rhombohedral Hf6TiN7 (hafnium titanium nitride) (R-3), neutral interstitial N, 28-site supercell | DFT-PBEsol | density of states within about 0.4 eV of the Fermi energy 0.292 states/eV per atom